{"formula": "O vacancy with added H and OH near the interface of SiO2 on Si(001) (model 3)", "case": "1.8 Å into the amorphous SiO2 from interface 1", "xc": "HISS", "remark": "one site in one model; a lower structure may be missing; its depth differs with its charge; not checked against measurements", "passivation reaction energy (negative if exothermic) exchanging atoms with H2 molecules and O2 molecules (Fermi level at mid-gap of Si) [eV]": -4.48, "passivation reaction energy (negative if exothermic) from H2O (Fermi level at mid-gap of Si) [eV]": -1.72}